G0W0@ωB97X-D3(BJ)//ωB97X-D3(BJ) run on gaseous Ta(NMe2)3, name: tris(dimethylamido)tantalum (remark: not checked against measurements) finished: binding energy of occupied level 13, counted from the highest, with levels of like energy grouped = 16.3 eV, binding energy of occupied level 14, counted from the highest, with levels of like energy grouped = 20.0 eV, binding energy of occupied level 15, counted from the highest, with levels of like energy grouped = 22.9 eV, binding energy of occupied level 16, counted from the highest, with levels of like energy grouped = 27.2 eV
CCSD(T)//ωB97X-D3(BJ) run on the gas-phase dissociative ionization e⁻ + CuH(vtms) → CuH⁺ + SiMe3(vinyl) + 2 e⁻, vtms: vinyltrimethylsilane (remark: not checked against measurements) finished: thermodynamic energy threshold E_thr at 0 K = 10.89 eV
rev-vdW-DF2 run on the reaction Ta(HF)(NH)* → Ta(NH)* + HF* on N-terminated ε-TaN(10-11) (remark: this method missed its lab check; freeing the products takes more than this barrier; a reactant or product has no intact minimum; further bonds break past the saddle) finished: forward barrier Ea,fwd, referenced to the adsorbed reactant = 0.10 eV
r2SCAN on HSE06 geometries run on wurtzite AlN (P63mc), Mg on Al's site next to S on N's site, charge +1, spin 1/2, about Cs symmetry, nucleus: N with 4 Al at 1.87 to 1.90 Å, 2.92 Å from the atom with the most spin, mean of 2 alike (remark: in a test radical the isotropic part was over 25% off the all-electron value) finished: ¹⁴N isotropic hyperfine coupling constant = 2.71 MHz, ¹⁴N dipolar HFCC A_dip (A∥ = A_iso + 2A_dip) = 2.83 MHz
DD-PBE0 on HSE06 geometries run on monoclinic ZrO2 (No. 14), Al–Si complex (Al_{Zr}–Si_{Zr}), charge 0, spin 1/2, about C1 symmetry, nucleus: Zr with 7 O at 2.07 to 2.22 Å, 2.22 Å from the atom with the most spin (remark: a lower, rearranged state exists) finished: quadrupole interaction constant eQV_zz/h for zirconium-91 = -46.4 MHz, spin density integrated over the atom's Voronoi cell = -0.012 electrons
transition-state theory on RPBE with r2SCAN+rVV10's prefactor run on Mo/Mg(0001) (single adatom, B step, triangular microfacet) (remark: the same calculation in r2SCAN+rVV10 missed its lab check on barriers; the adatom is metastable, as it's lower once it enters or rearranges the surface; functionals disagree on its spin) finished: downhill hop rate across the step edge, per path, 25 °C = 100000 s⁻¹, downhill hop rate across the step edge, per path, 100 °C = 2.9e+06 s⁻¹, downhill hop rate across the step edge, per path, 250 °C = 1.3e+08 s⁻¹, downhill hop rate across the step edge, per path, 400 °C = 1.1e+09 s⁻¹
transition-state theory on rev-vdW-DF2//r2SCAN+rVV10 run on chlorinated α-Al2O3(0001) with 5.1 on-top Cl and 5.1 bridging OH per nm², reaction O-H* + SiH(NMe2)3 → O-SiH(NMe2)2* + HNMe2 (first ligand exchange), periodic surface cell, 1.37 nm² (remark: r2SCAN+rVV10 missed its lab check on barriers) finished: log10 k (s⁻¹) for barrier crossing starting from an intermediate, 100 °C = -25.7, log10 k (s⁻¹) for barrier crossing starting from an intermediate, 200 °C = -17.5, log10 k (s⁻¹) for barrier crossing starting from an intermediate, 300 °C = -12.1, log10 k (s⁻¹) for barrier crossing starting from an intermediate, 400 °C = -8.3
r2SCAN+rVV10 run on uncovered (111) face of aluminum, gain peak (mostly the rock of CH3 bonded to N; the higher in wavenumber of 2 such) in the infrared difference spectrum (after less before, reacting groups only, field normal to the surface, 20 cm-1 line width) of the step SiMe3(NMe2) → SiMe3* + NMe2*, supercell cross-section 1.1 nm² (remark: such values missed their lab check in r2SCAN+rVV10; the product may have lower forms) finished: harmonic frequency = 1258 cm^-1
r2SCAN+rVV10//rev-vdW-DF2 run on the reaction N2H4* → 2 NH2* on Mo(110) precovered with 2.7 N(CH3)2 per nm², 1.12 nm² cell (remark: not checked against measurements) finished: energy of reaction with all species adsorbed separately = -3.13 eV
ωB97X-D3(BJ) run on SiH2I2 + SiCl(CH3)3 → SiH2ClI + SiI(CH3)3 TS (ligand exchange, gas phase), along the singlet reaction coordinate finished: forming Si–I bond length = 2.94 Å, MBO(Si···I) for the bond being formed = 0.47
DFT-r2SCAN run on (V_N + 2H) defect near the interface of Al2SiO5 with the GaN(0001) substrate, Ga-face GaN(0001)/Al2SiO5, interface no. 1, 1.5 Å on the GaN side (remark: one site in one model; the defect moves or rebonds away from this site; this method missed its lab check) finished: d(O-H), q = +3 = 0.993 Å, harmonic O-H stretching-mode wavenumber (q = +3) = 3245 cm^-1, anharmonic oxygen-hydrogen stretching wavenumber, charge +3 = 2938 cm^-1, harmonic ω(O-D) at charge state +3 = 2363 cm^-1, O-D stretch frequency including anharmonicity, defect charge +3 = 2202 cm^-1
B2GP-PLYP-D3(BJ)//ωB97X-D3(BJ) run on EI fragmentation V(NCO)4 + e⁻ → [NCO]⁺ + V(NCO)3 + 2e⁻ (gas phase) (remark: not checked against measurements; a structure keeps a stray imaginary mode) finished: thermodynamic energy threshold E_thr at 0 K = 15.29 eV